GGA-PBEsol predicts that In4Fe3RuGa4 (Imm2) (remark: doubtful: the cell and its end members may not have kept one structure) has a formation energy referenced to the Cmcm phases of InRuGa and InFeGa of 30.48 meV atom⁻¹.